Calculated properties

Within r2SCAN meta-GGA, Y₇AsP₅ in Cmcm, no. 63 is found to have a mean atoms-in-molecules (AIM) charge on Y of 1.71 e, a mean atoms-in-molecules (AIM) charge on As of -2.00 e and a mean atoms-in-molecules (AIM) charge on P of -1.99 e. Pd2Pt8Sb in C2/m was studied in r2SCAN meta-GGA, where its mean atoms-in-molecules (AIM) charge on Pd equals 0.13 e, its mean atoms-in-molecules (AIM) charge on Pt equals -0.17 e and its mean atoms-in-molecules (AIM) charge on Sb equals 1.13 e. Within r2SCAN meta-GGA, intermetallic Y₄PdAl in F4̄3m, no. 216 is found to have a mean atoms-in-molecules (AIM) charge on Y of 1.13 e, a mean atoms-in-molecules (AIM) charge on Pd of -2.57 e and a mean atoms-in-molecules (AIM) charge on Al of -1.70 e. Within r²SCAN+U, VCsP₂O₇ in P2₁/c, no. 14 is found to have a mean atoms-in-molecules (AIM) charge on Cs of 0.91 e, a mean atoms-in-molecules (AIM) charge on V of 2.09 e, a mean atoms-in-molecules (AIM) charge on P of 3.88 e and a mean atoms-in-molecules (AIM) charge on O of -1.54 e. magnesium palladium telluride (MgPd₉Te₂) in P4/mmm, no. 123 was studied in r2SCAN meta-GGA, where its mean atoms-in-molecules (AIM) charge on Mg equals 1.61 e, its mean atoms-in-molecules (AIM) charge on Pd equals -0.26 e and its mean atoms-in-molecules (AIM) charge on Te equals 0.38 e. Within r²SCAN+rVV10, LiHgInBr4 in C2/m is found to have a mean atoms-in-molecules (AIM) charge on Li of 0.90 e, a mean atoms-in-molecules (AIM) charge on Hg of 0.02 e, a mean atoms-in-molecules (AIM) charge on In of 1.46 e and a mean atoms-in-molecules (AIM) charge on Br of -0.60 e. CoK₂Si₄O₁₀ in P1̄, no. 2 was studied in r²SCAN+U, where its mean atoms-in-molecules (AIM) charge on K equals 0.88 e, its mean atoms-in-molecules (AIM) charge on Co equals 1.44 e, its mean atoms-in-molecules (AIM) charge on Si equals 3.33 e and its mean atoms-in-molecules (AIM) charge on O equals -1.65 e. intermetallic Ag₃In in P6₃/mmc, no. 194 was studied in r2SCAN meta-GGA, where its mean atoms-in-molecules (AIM) charge on Ag equals -0.14 e and its mean atoms-in-molecules (AIM) charge on In equals 0.42 e. Within r2SCAN meta-GGA, Ba2LaF6 in Immm is found to have a mean atoms-in-molecules (AIM) charge on Ba of 1.59 e, a mean atoms-in-molecules (AIM) charge on La of 2.22 e and a mean atoms-in-molecules (AIM) charge on F of -0.86 e. lithium ytterbium chloride (LiYb₂Cl₅) in C2/c, no. 15 was studied in r2SCAN meta-GGA, where its mean atoms-in-molecules (AIM) charge on Li equals 0.91 e, its mean atoms-in-molecules (AIM) charge on Yb equals 1.61 e and its mean atoms-in-molecules (AIM) charge on Cl equals -0.83 e. thallium bismuth manganese fluoride (TlBiMnF₆) in P3̄1c, no. 163 was studied in r²SCAN+U, where its mean atoms-in-molecules (AIM) charge on Tl equals 0.91 e, its mean atoms-in-molecules (AIM) charge on Bi equals 2.23 e, its mean atoms-in-molecules (AIM) charge on Mn equals 1.65 e and its mean atoms-in-molecules (AIM) charge on F equals -0.80 e. cesium ytterbium tin selenide (Cs₄YbSn₃Se₉) in R3, no. 146 was studied in r²SCAN+rVV10, where its mean atoms-in-molecules (AIM) charge on Cs equals 0.80 e, its mean atoms-in-molecules (AIM) charge on Yb equals 1.59 e, its mean atoms-in-molecules (AIM) charge on Sn equals 1.23 e and its mean atoms-in-molecules (AIM) charge on Se equals -0.94 e. Within r²SCAN+rVV10, cesium lithium lead chloride (CsLi₃Pb₄Cl₁₂) in Im3̄, no. 204 is found to have a mean atoms-in-molecules (AIM) charge on Cs of 0.88 e, a mean atoms-in-molecules (AIM) charge on Li of 0.92 e, a mean atoms-in-molecules (AIM) charge on Pb of 1.34 e and a mean atoms-in-molecules (AIM) charge on Cl of -0.75 e. intermetallic Y₂Ni₃ in Immm, no. 71 was studied in r2SCAN meta-GGA, where its mean atoms-in-molecules (AIM) charge on Y equals 1.51 e and its mean atoms-in-molecules (AIM) charge on Ni equals -1.00 e. Within r2SCAN meta-GGA, intermetallic ScZn₅ in C2/m, no. 12 is found to have a mean atoms-in-molecules (AIM) charge on Sc of 1.48 e and a mean atoms-in-molecules (AIM) charge on Zn of -0.30 e. Within r2SCAN meta-GGA, yttrium manganese silicide (YMnSi) in Pnma, no. 62 is found to have a mean atoms-in-molecules (AIM) charge on Y of 1.57 e, a mean atoms-in-molecules (AIM) charge on Mn of 0.13 e and a mean atoms-in-molecules (AIM) charge on Si of -1.70 e.